First-principles data

* Mo (Im-3m, #229), Pd solute–vacancy exchange jump into a neighboring Mo site, jump vector (0.5, 0.5, 0.5) in fractional coordinates, jump length 2.73 Å: r²SCAN (remark: not checked against measurements) migration barrier 0.83 eV
* amorphous HfO2 on an amorphous In2O3 substrate, O vacancy with added 2 H (charge +4; 2.1 Å into the amorphous In2O3 from the interface; nearest its centre are O at 0.9 Å, In at 1.8 Å and O at 1.9 Å) in a stack: PBEsol on HSE06 geometries (remark: atoms' shifts narrowly missed their lab check; one small model of the interface; the passivant doesn't stay bonded at the defect) initial-state shift in the 1s binding energy of one oxygen atom caused by the defect centered 0.9 Å away 0.99 eV, initial-state shift in the 3d binding energy of one indium atom caused by the defect centered 1.8 Å away 0.71 eV, initial-state shift in the 1s binding energy of one oxygen atom caused by the defect centered 1.9 Å away 1.99 eV, initial-state shift in the 3d binding energy of one indium atom caused by the defect centered 2.6 Å away 0.74 eV, initial-state shift in the 1s binding energy of one oxygen atom caused by the defect centered 2.7 Å away 0.99 eV, initial-state shift in the 4f binding energy of one hafnium atom caused by the defect centered 3.0 Å away 0.87 eV
* otherwise clean 2×1-reconstructed Si(001) with the first atom's dimer partner replaced by one Ga atom, reaction H* + H* → H2(g) (recombinative desorption) at neighbouring atoms of two dimers in one row (Si-H and Si-H), 2.36 nm² surface cell: r2SCAN+rVV10 (remark: a bare dimer is flat rather than buckled in some state) ZPVE correction to the activation barrier -0.09 eV, ΔZPE of reaction (to separated products) -0.16 eV
* an O vacancy in amorphous In-Ga-Zn oxide (In:Ga:Zn = 3:1:1), 168-atom sample no. 4: HISS (remark: a learned potential made the glass; not checked against measurements; the highest saddle's energy is only estimated) effective long-range hopping barrier with the deepest site as energy zero, charge +2 1.21 eV
* Te-doped orthorhombic Pbcn Hf0.5Zr0.5O2 with 12.5% of cation sites doped, unstressed, disorder represented by a single Hf14Zr14Te4O64 quasirandom cell: HSE06 on r2SCAN+rVV10 geometries (remark: not checked against measurements) highest occupied level relative to that of the polar Pca2_1 phase, aligned at the anions -0.29 eV, E_CBM − E_CBM(polar Pca21 phase), aligned at the anions 0.02 eV
* Hf0.5Zr0.5O2:Er (Pca2₁, 6.25% cation-site substitution, 1.56% of O sites vacant for charge balance), coherently strained (001) film, +2% biaxial, disorder represented by one Hf15Zr15Er2O63 quasirandom cell, single ferroelectric domain, 1-axis long, 3-axis parallel to the fluorite-referenced polarization: r²SCAN (remark: not checked against measurements) stress-form piezoelectric constant (e33) -1.91 C/m2, stress-form piezoelectric constant (e31) -3.10 C/m2, stress-form piezoelectric constant (e32) -1.95 C/m2, stress-form piezoelectric constant (e15) -0.59 C/m2, stress-form piezoelectric constant (e24) 0.42 C/m2
* adsorbed Al(CH3) on the Al-terminated (001) surface of θ-CuAl2, surface cell area 1.46 nm²: rev-vdW-DF2 (remark: the surface itself rearranges) Φ(θ = 5.5 nm⁻²) 4.52 eV, average net Bader charge on each adsorbate at 5.5 nm^-2 0.07 e, Φ(θ = 6.8 nm⁻²) 4.48 eV, average net Bader charge on each adsorbate at 6.8 nm^-2 0.07 e, Φ(θ = 8.2 nm⁻²) 4.41 eV, average net Bader charge on each adsorbate at 8.2 nm^-2 0.05 e
* cubic diamond (C), Mg substitutional, charge -1, spin 1/2, about C3v symmetry, nucleus: C with 4 C at 1.49 to 1.56 Å and 1 Mg at 2.55 Å, 1.49 Å from the atom with the most spin, mean of 3 alike: DD-PBE0 on HSE06 geometries ¹³C Fermi contact term a -17.3 MHz, axial component b of the carbon-13 hyperfine tensor (A∥ = a + 2b) 1.83 MHz, Voronoi spin population of the atom 0.004 electrons
* Ru (0001), bare, reaction EtI → C2H4* + I* + H* (in which further bonds part too; EtI = iodoethane), surface cell area 1.01 nm², p = 10 Pa: transition-state theory on optB88-vdW//r2SCAN+rVV10 (remark: r2SCAN+rVV10 missed its lab check on sticking probabilities; a lower path may exist; a structure isn't fully relaxed; its electronic state is in doubt; other bonds change too) log10 of the site-normalised net rate (s⁻¹) at 150 °C, parallel reactions not considered 4.3, log10 of the site-normalised net rate (s⁻¹) at 250 °C, parallel reactions not considered 4.3, log10 of the site-normalised net rate (s⁻¹) at 350 °C, parallel reactions not considered 4.2, log10 of the site-normalised net rate (s⁻¹) at 450 °C, parallel reactions not considered 4.2
* Ni/Si-terminated L12 Ni3Si(100) with a flat, clean surface, primitive surface cell: r²SCAN top interlayer relaxation Δd_12 (negative = contraction) -2.7 %
* Ta (Im-3m, #229), O interstitial defect, most favorable site, O 6-fold coordinated to Ta, μ_O referenced to H2O consumed and H2 formed: PBEsol on rescaled r2SCAN geometries (remark: the same calculation in r2SCAN missed its lab check on heats of solution) dissolution energy neglecting zero-point vibrations -1.17 eV, heat of solution with the ZPE correction calculated in r2SCAN -1.38 eV
* dissociation of Al(CH3CH(CH2)CH3)3Cl* into Al(CH3CH(CH2)CH3)3* and Cl* on Al/Rh-terminated RhAl(110): RPBE//rev-vdW-DF2 (remark: this method puts whole depositions too far uphill) energy of reaction with all species adsorbed separately 0.00 eV
* Cu2O(100) with 5.6 bridging OH per 100 Å² (model for the native oxide on copper), reaction RuCpEt(CO)2 → C9H9O2Ru* + H* (by C-H scission; RuCpEt(CO)2 = dicarbonyl(cyclopentadienyl)(ethyl)ruthenium), surface cell area 1.43 nm², p = 10 Pa: transition-state theory on rev-vdW-DF2//r2SCAN+rVV10 (remark: this method missed its lab check on sticking probabilities; with estimated vibrations) log10 of the first-order rate constant for reaction of the adsorbed species, in s⁻¹, at 250 °C 0.6
* gas-phase dissociative ionization e⁻ + GeMe3Cl → GeMe2Cl⁺ + CH3 + 2 e⁻: B2GP-PLYP-D3(BJ)//ωB97X-D3(BJ) (remark: not checked against measurements) thermodynamic threshold energy at 0 K 10.26 eV
* rearranged form of amorphous SiO2 with F, one impact of a neutral 35 eV Ar atom, incident along the normal, on a line that passes 0.56 Å from F 1.4 Å below the top and 0.92 Å from Si 2.3 Å below the top, slab at 0 K: r2SCAN molecular dynamics (remark: not checked against measurements; one trajectory, not a mean; a learned potential made the glass) Ar reflection angle (from the surface normal) 21 °, Ar scattering angle on reflection (0 = undeflected) 159 °
* H_i in a-InGaZnO4, charge +1, hydroxyl configuration, O coordinated to Ga at 1.89 Å and Zn at 2.01 Å, second-nearest O to H at 2.13 Å: r²SCAN (remark: a learned potential made the glass; this method's wavenumbers just missed their lab check) O-H stretching vibration wavenumber without anharmonic correction 3640 cm-1, d(O–H) 0.971 angstrom, Bader atomic charge of H 0.58 e
* SiH3(NiPr2) adsorbed on clean Ge(100)-(2×2), primitive cell, buckled dimers, not dissociated, surface concentration 0.78E14 cm-2: HSE06-D3//r2SCAN+rVV10 (remark: the same calculation in r2SCAN+rVV10 missed its lab check) energy of adsorption, negative when adsorption is favorable -1.09 eV
* the gas-phase reaction Nb(NtBu)(NEt2)3 → Nb(NtBu)(NHEt)(NEt2)2 + C2H4: r2SCAN-D4//PBE0-D3(BJ) (remark: not checked against measurements) ΔrH(298 K) 83.7 kJ mol⁻¹
* amorphous Ga-Zn oxide (Ga:Zn = 2:1), Ga atom (neighbours O at 1.83, 1.87 and 1.94 Å; H at 1.56 Å; nearest metal Zn at 2.85 Å; 1.56 Å from the defect) at an O vacancy holding two H (charge 0; as two H on metals; the missing O was bonded to 3 Ga; nearest metals Ga at 1.6 Å, Ga at 2.2 Å, Ga at 3.1 Å, Zn at 3.2 Å and Ga at 3.3 Å): HSE06 on r2SCAN geometries (remark: such values missed their lab check; a learned potential made the glass) ⁷¹Ga quadrupole coupling constant (C_Q) 26.9 MHz, asymmetry η_Q of the quadrupole coupling tensor 0.82
* H-covered AlN(0001), reaction Mg(C5H5)2(g) + H* → MgC5H5* + C5H6(g) (exchange with a surface group; the molecule's C atom bonds to the surface group's H atom, and the rest of the molecule stays on the surface) at a surface Al atom, H on three top atoms in four, 1.00 nm² cell: r2SCAN+rVV10 (remark: other bonds change too; the product isn't quite the equation's) ZPE(separated products) − ZPE(separated reactants) 0.05 eV
* gaseous InCl(OtBu), name: (tert-butoxo)chloroindium: binary-encounter-Bethe (BEB) theory on Hartree-Fock orbitals with an ωB97M-V threshold (remark: not checked against measurements) Maxwellian electron-impact ionization rate coefficient at T_e = 2 eV 3.9e-16 m³/s, Maxwellian electron-impact ionization rate coefficient at T_e = 3 eV 3.2e-15 m³/s, Maxwellian electron-impact ionization rate coefficient at T_e = 5 eV 2.2e-14 m³/s, Maxwellian electron-impact ionization rate coefficient at T_e = 10 eV 1.2e-13 m³/s
* gas-phase reaction In(OEt) → In(OH) + C2H4: transition-state theory on ωB97M-V//PBE0-D3(BJ) (remark: not checked against measurements) log10 of the high-pressure-limit rate constant in s⁻¹ at 200 °C -14.9, log10 of the high-pressure-limit rate constant in s⁻¹ at 300 °C -9.9, log10 of the high-pressure-limit rate constant in s⁻¹ at 400 °C -6.4
* the aqueous cleavage of the Si-Cl bond of Si(OH)3-Cl by HF2⁻, 3 further explicit waters, etchant at 1 mol/L, associative path: PBE0-D3(BJ)/SMD//B3LYP-D4 (remark: this method missed its lab check; the change with temperature is unreliable) log10 of the pseudo-first-order Eyring rate constant per bond in s⁻¹ at 80 °C and 1 mol/L etchant 6.2
* hexagonal La2O3 (P-3m1, #164), Mn substitutional on La, spin magnetic moments of 3 and 4 μB in charge states +1 and 0, respectively, metastable in charge state +1: HISS (remark: one charge is never the lowest (negative U); may be a broken-symmetry spin state; such values missed their lab check) emission FWHM at 0 K for electron capture in charge state +1 0.48 eV